r2SCAN predicts that HfIrPd in Cmcm, No. 63 has a ρ of 15.66 g/cc, a nearest-neighbor distance averaged over all atoms of 2.690 Å, an a of 4.400 Å, a unit-cell parameter b of 8.675 Å, a lattice parameter c of 5.301 Å and an avg. NN distance at the Pd site (12 neighbors) of 2.876 Å. PBEsol gives Pt₇Si in Fm3̄m, No. 225 a ρ of 19.55 g/cc, a nearest-neighbor distance averaged over all atoms of 2.756 Å, an a of 7.794 Å and an avg. NN distance at the Pt site (12 neighbors) of 2.756 Å. HISS+SOC predicts that Al₃AsGaP₃ in R3m, No. 160 has a calculated smallest valence-to-conduction band gap at the same k-point of 2.224 eV and a hole effective mass m_h* harmonically averaged over directions of 0.308 m_e. PBEsol predicts that Al₄Co₃Ru in P4/mmm, No. 123 has a volume per atom of 11.8 Å³ per atom.